DFT results

•Si≡N3 defect near the interface of Si3N4 on polar-face Al0.25Ga0.75N, 1.0 Å into the amorphous Si3N4 from interface 2, the N face, (000-1), of Al0.25Ga0.75N against Si3N4, total charge 0, reaction: Si-H + H2O → Si-OH + H2
functional: HISS
remark: one path at one site in one model; not checked against measurements
E_rel of the initial state (ref. charge-neutral passivated site alone and free H2O): -0.04 eV
transition-state energy relative to the isolated neutral passivated site and gas-phase H2O: 1.92 eV
FS energy vs. lone neutral passivated center and H2O(g): 0.29 eV